ωB97X-D3(BJ) gives the gas-phase reaction HfCpCl3 + Si(OH)2(OSiH3)2 → Hf(OSi(OH)(OSiH3)2)CpCl2 + HCl (second reactant: a molecular model of a geminal silanol; surface modeled: silica) a d(Hf-Cl) for the reacting bond of reactant 1 of 2.35 Å, a Mayer bond index for the Hf-Cl bond that reacts in the first reactant of 1.10, a Hirshfeld charge of Hf in the first reactant of 0.56 e, a bond distance d(H–O) (reactant 2, reacting bond) of 0.96 Å and a Mayer bond order of the reacting H-O bond in the second reactant of 0.93.